DFT results

The (0001) surface of Mg4IrCu2 (space group R-3m) (21.1 Å film) was studied in r2SCAN meta-GGA, where its near-Fermi-level density of states (DOS, window half-width ≈ 0.2 eV) equals 0.484 states/eV per atom.
A slab model of the (11-20) surface of IrLaZn (ca. 11 Å thick, outermost iridium exchanged for platinum) was studied in N12, where its near-Fermi-level density of states (DOS, window half-width ≈ 0.2 eV) equals 0.689 states/eV per atom.
Within r2SCAN meta-GGA, a slab model of the (101) surface of LaRu$_2$Sb$_2$ (film thickness ~8 Å, plane indexed on the ordered lattice, Bi replacing the outermost Sb atoms) is found to have a near-Fermi-level density of states (DOS, window half-width ≈ 0.2 eV) of 0.668 states/eV per atom.
Within HSE06 hybrid DFT, Si$_2$U (100) (space group #141) (thickness t = 7.7 Å) is found to have a near-Fermi-level density of states (DOS, window half-width ≈ 0.2 eV) of 0.581 states/eV per atom.
The (11-20) surface of HfTiPd4Al2 (space group P-6m2) (4.2 Å film) was studied in r2SCAN+D3(BJ), where its near-Fermi-level density of states (DOS, window half-width ≈ 0.2 eV) equals 0.888 states/eV per atom.
Within HSE12s, AgCu$_4$ (101) (space group #129) (thickness t = 10.7 Å) is found to have a near-Fermi-level density of states (DOS, window half-width ≈ 0.2 eV) of 0.236 states/eV per atom.
Bi$_2$HgSn$_2$ (001) (space group #2) (thickness t = 23.0 Å) was studied in DFT (PBEsol) (remark: doubtful), where its near-Fermi-level density of states (DOS, window half-width ≈ 0.2 eV) equals 0.543 states/eV per atom.
Within HISS, Co$_2$Ge$_4$La$_3$ (010) (space group #12) (thickness t = 4.2 Å) is found to have a near-Fermi-level density of states (DOS, window half-width ≈ 0.2 eV) of 0.448 states/eV per atom.